With HSE, we obtain for a Feᵢ center in monoclinic gallium oxide (q = +1, spin state 2S = 3) (remark: rough, as an atom is too loosely held to be harmonic) a k_stretch(Fe–O) for the nearest O of 17.6 eV/Å², a radial Fe–O force constant k_r (2nd closest neighbouring O atom) of 7.6 eV/Å², a k_stretch(Fe–O) for the 3rd nearest O of 6.9 eV/Å² and a k_stretch(Fe–Ga) for the nearest Ga of 6.6 eV/Å².